Calculated properties

ScZnInO₄ [R3m] was studied in SevenNet-l3i5+D3(BJ) (machine-learned potential), where its modulus of rigidity (Hill average) equals 49.59 GPa, its VRH-averaged elastic modulus E equals 133.5 GPa, its elastic modulus C11 equals 228.1 GPa, its elastic modulus C12 equals 140.7 GPa, its elastic modulus C13 equals 90.40 GPa and its elastic modulus C33 equals 214.2 GPa.